When LiSbTiSnO$_{6}$ (space group R3, No. 146) is calculated with PBE (remark: doubtful: the cell and its end members may not have kept one structure), the excess enthalpy over a mechanical mixture of R3 LiSbSn$_{2}$O$_{6}$ and R3 LiSbTi$_{2}$O$_{6}$ is 20.00 meV atom⁻¹.